Task: estimate the r²SCAN on HSE06 geometries result for N on P's site next to a vacancy of In in zinc-blende InP (space group F-43m) (charge -2, spin 1/2, about Cs symmetry, nucleus: N with 3 In at 2.11 to 2.12 Å, part of the defect, 4.65 Å from the atom with the most spin).
Answer: ¹⁴N nuclear quadrupole coupling constant -3.45 MHz and local spin population from Voronoi analysis 0.009 electrons